DFT results

r2SCAN run on Al2Au (#225), vacancy-mediated Rh diffusion, at an Al lattice site with a paired Al vacancy, rich limits bounded by the pure elements or by spontaneously forming vacancies, no competing compounds included (remark: this method missed its lab check; diffusion in real samples may be far faster) finished: activation energy of diffusion with equilibrium vacancies (Au-rich) = 1.98 eV, activation energy of diffusion with equilibrium vacancies (Al-rich) = 2.71 eV
RPBE on r2SCAN geometries run on TiB2 (P6/mmm), Cd migration by the vacancy mechanism, on Ti's site, paired with a vacancy of Ti, rich limits set by the pure elements or spontaneous vacancies, ignoring other compounds (remark: the same calculation in r2SCAN missed its lab check; may not be converged with the cell's size; diffusion in real samples may be far faster) finished: activation energy of diffusion with equilibrium vacancies (Ti-rich) = 10.03 eV, activation energy of diffusion with equilibrium vacancies (B-rich) = 6.92 eV